Simulation summary

formula & system & theory & remark & log10 of an upper bound on the rate constant in s⁻¹ (300 °C, in 100 Pa of N2) \\
\hline
the gas-phase reaction CH3Br → CH3 + Br & - & a collision-limit estimate on ωB97M(2)//PBE0-D3(BJ) with Lindemann falloff & not checked against measurements & -14.2 \\
gas-phase reaction Ru(cymene)(tmm) → Ru(cymene) + tmm & cymene: p-cymene, tmm: trimethylenemethane & a collision-limit estimate on ωB97M(2)//PBE0-D3(BJ) with Lindemann falloff & not checked against measurements; far from the other functionals; a species has a lower, rearranged form & -29.7 \\
gas-phase reaction SiCl3OCH(CH3)2 → SiCl3OC(CH3)2 + H & - & a collision-limit estimate on r²SCAN-D4//PBE0-D3(BJ) with Lindemann falloff & not checked against measurements & -16.9 \\
gas-phase reaction Al(C2H5)2Br → Al(C2H5)Br + C2H5 & - & a collision-limit estimate on PBE0-D3(BJ) with Lindemann falloff & not checked against measurements & -7.1 \\
gas-phase reaction CH3NCCH2 → CH2CN + CH3 & - & a collision-limit estimate on PBE0-D3(BJ) with Lindemann falloff & not checked against measurements & -4.4 \\
gas-phase reaction Al(N(CH3)2)(C2H5)2 → Al(N(CH3)2)(C2H5) + C2H5 & - & a collision-limit estimate on r²SCAN-D4//PBE0-D3(BJ) with Lindemann falloff & not checked against measurements & -6.8 \\
gas-phase reaction WOCl → WCl + O & - & a collision-limit estimate on PBE0-D3(BJ) with Lindemann falloff & not checked against measurements & -53.5 \\
gas-phase reaction RuO2 → RuO + O & - & a collision-limit estimate on PBE0-D3(BJ) with Lindemann falloff & not checked against measurements; spin-orbit coupling is treated only roughly; the products need a change of spin & -34.6 \\
gas-phase reaction CH2CHCHCH2 → CH2CHCHCH + H & - & a collision-limit estimate on PBE0-D3(BJ) with Lindemann falloff & not checked against measurements & -24.1 \\
the gas-phase reaction Al(N(CH3)2)2(acac) → Al(N(CH3)2)2 + acac & acac: acetylacetonate & a collision-limit estimate on ωB97M(2)//PBE0-D3(BJ) with Lindemann falloff & not checked against measurements & -29.7 \\
gas-phase reaction (CH3)2NNH2 → CH3NNH2 + CH3 & - & a collision-limit estimate on ωB97M-V//PBE0-D3(BJ) with Lindemann falloff & not checked against measurements & -5.5 \\
gas-phase reaction CH3C(CH2)NC(CH3)NC(CH3)CH3 → CH3C(CH2)NCNC(CH3)CH3 + CH3 & - & a collision-limit estimate on ωB97M-V//PBE0-D3(BJ) with Lindemann falloff & not checked against measurements & -12.5 \\